Computed values

Within r2SCAN meta-GGA, ordered HgSe0.75S0.25 [P-4m2] is found to have a shear elastic modulus of 13 GPa and a modulus of elasticity of 36 GPa.

Ca48Ge7BO64 [Fm-3m] was studied in r2SCAN meta-GGA, where its enthalpy of formation equals -2.90 eV/atom.

MgSnBi2(213) surface [I-42d] was studied in r2SCAN+rVV10, where its surface energy σ equals 0.55 J/m2.

Within HSE06 hybrid DFT, sulvanite-type Cu3VTe4 is found to have a calculated smallest valence-to-conduction band separation at the same k-point of 1.34 eV.

Within r2SCAN meta-GGA, the (100) surface of BiSc6Se3 [P21/m] is found to have a work function Φ of 3.24 eV.

Within r2SCAN meta-GGA, Be2PN3 [Cmc2_1] is found to have a Fröhlich α_e of 0.90, an electron Fröhlich polaron binding energy E_pol of 118.8 meV, an effective mass of the large electron polaron of 0.677 m_0, a Fröhlich coupling constant for holes of 1.21, a binding energy of the large hole polaron of 160.0 meV and an effective mass of the large hole polaron of 1.302 m_0.

N_i in ordered Ta0.4Nb0.6 [Fmmm] was studied in r2SCAN meta-GGA, where its binding energy of a single interstitial N atom equals 2.96 eV, its ΔV on adding one N atom equals 7.3 Å³ and its change in total magnetization of the cell upon insertion of one N atom equals 0.00 Bohr magnetons.

Within r2SCAN meta-GGA, AgMgF3 [Pnma] is found to have a ⟨γ⟩_Wulff of 0.69 J/m2, a relative area of the most exposed facet family in the Wulff construction of 37 %, an ECS flatness of 1.02, a degree of elongation of the equilibrium particle shape of 1.003, a particle sphericity from the Wulff construction of 0.92 and an energy of formation of a 5 nm nanocrystal of -2.710 eV/atom.

Within the study of adsorption in HSE06+D4 (starting from r2SCAN's structures), MgRh3(111) surface [Pm-3m] is found to have a ΔE_H* (HSE06+D4) of -0.935 eV.

TiPd4In3 [I4/mmm] (temperature: 1200) was studied in PET-MAD, by classical dynamics at 300 K, where its α_L(300 K) from MD with a universal MLIP equals 14.7 ×10⁻⁶ K⁻¹.

Within rev-vdW-DF2, Nb3Te [P4/nmm] is found to have a magnetization M of 0.00 μB per atom.

LiCuIn2Se4(110) surface [I-4] was studied in r2SCAN+rVV10, where its surface energy σ equals 0.91 J/m2.

Within r2SCAN meta-GGA, Zr30RuSn18Si5 [R-3m] is found to have a magnetization M of 0.00 μB per atom.

Within r2SCAN meta-GGA, chalcopyrite AgAlS2 [I-42d] is found to have a lowest formation energy of an A_B + B_A antisite defect pair of 2.16 eV.

The (0001) surface of MgAl2Se4 [R-3m] was studied in band alignment in G0W0 (on r2SCAN's bands), where its ionization energy (G0W0) equals 6.32 eV and its electron affinity from one-shot GW equals 3.45 eV.

RuAuSb6 [C2/m] was studied in r2SCAN+rVV10, where its magnetization M equals 0.00 μB per atom.

Within r2SCAN+U, CaNi8Co3(PO4)8 [P1] is found to have a calculated bandgap of 3.59 eV.

ErVO3(121) surface [Pnma] was studied in r2SCAN+U, where its E_ads(NH3) on a metal or metalloid ion equals -1.39 eV.

Mg6Ir [Cmcm] was studied in DFT (PBEsol), where its bulk modulus B_0 equals 55 GPa.

LuAsO4 [I4_1/amd] was studied in HSE06 hybrid DFT, where its calculated bandgap equals 5.98 eV.

ordered PbHf0.75Ti0.25O3 [Pm] was studied in r2SCAN meta-GGA, where its calculated bandgap equals 3.26 eV.

LaPt3Al2 [P6/mmm] was studied in r2SCAN, harmonic, where its frequency of the lowest-lying optic mode at the Brillouin-zone centre (r²SCAN, imaginary taken as negative) equals 14 1/cm, its r2SCAN maximum zone-center phonon frequency without the nonanalytic correction equals 371 1/cm, its minimum r2SCAN phonon frequency at cell-doubling zone-boundary points (negative if imaginary) equals 28 1/cm, its frequency of the leading phonon instability in r²SCAN (negative, 0 if no mode is unstable) equals 0 1/cm, its maximum phonon wavenumber at the r2SCAN level equals 415 1/cm and its mode-averaged phonon frequency ω_avg from the r2SCAN meta-GGA equals 166 1/cm.

Within r2SCAN meta-GGA, O3-NaScO2(10-17) surface is found to have a surface energy σ of 1.02 J/m2.

Cs2CdBr4 [Pnma] was studied in HSE06 hybrid DFT, where its calculated smallest valence-to-conduction band separation at the same k-point equals 4.55 eV and its calculated band gap with SOC equals 4.45 eV.